DFT results

formula & space group & system & method & remark & result \\
\hline
hexagonal WSi2 & P6222 & -0.8% uniaxial strain along [11-20] & GGA-PBEsol & - & frequency of the lowest Γ-point optical mode (negative values denote imaginary frequencies) 155.0 1/cm \\
tetragonal MoSnS$_4$ & I$\bar{4}$, no. 82 & - & PET-OMat-S (machine-learned potential) & - & ΔE$_f$ -0.34 eV per atom \\
Rh6ZnAgGa4 & I4/mmm & - & HSE & - & mean atomic volume 13.8 Å^3/atom \\
rhombohedral ZnInAsTe & R3m, no. 160 & - & r2SCAN+SOC & - & mean atomic volume 28.6 Å^3/atom \\
rhombohedral ordered Ga$_{0.375}$Al$_{0.625}$Sb & R3m, no. 160 & - & HSE & - & calculated direct gap E$_g$,dir 1.125 eV \\
triclinic Ga$_3$AlInBi$_3$Sb$_2$ & P1, no. 1 & - & r2SCAN+SOC & - & calculated E$_g$ 0.00 eV \\
tetragonal Ir$_3$Ga$_2$Al & P4/mmm, no. 123 & - & HSE & - & incompressibility 252 GPa \\
orthorhombic In$_4$BSb$_5$ & Imm2, no. 44 & - & PET-OMAD-S (machine-learned potential) & - & VRH shear modulus G 21.40 GPa; VRH Young's modulus 55.77 GPa; Poisson's ratio (Hill) 0.303; theoretical Vickers hardness (H$_v$, empirical model) 3.231 GPa; longitudinal acoustic velocity (polycrystalline average) 3.590 km/s; transverse wave speed c$_T$ in a polycrystalline solid 1.908 km/s \\
rhombohedral SrPdH$_2$ & R$\bar{3}$m, no. 166 & - & vdW-DF-cx & - & Debye temperature from elastic wave velocities 216.2 K \\
orthorhombic Ti$_3$GeO$_8$ & Pmmm, no. 47 & - & GGA-PBEsol & - & ΔE$_f$ -2.77 eV per atom \\
montroydite (mercuric oxide) & Pnma, no. 62 & +3.38% [100]/[001] shear strain & PET-OMAD-S+D3(BJ) (machine-learned potential) & without LO-TO splitting & ω$_{max}$(Γ) 576 1/cm \\
tetragonal BeCdGe$_2$P$_4$ & I$\bar{4}$, no. 82 & - & LMBJ & - & orientationally averaged effective hole mass (harmonic average) 0.306 m_e \\